DFT results

According to r2SCAN, CoZnSn in Pnma has a modulus of the zinc nuclear quadrupole coupling e²Qq/h of 21.2 MHz, a highest pure quadrupole resonance frequency of zinc of 5.79 MHz, a main component Vzz of the EFG tensor at Sn of 23.1 ×10²¹ V/m² and a Sn-site field-gradient asymmetry parameter of 0.68.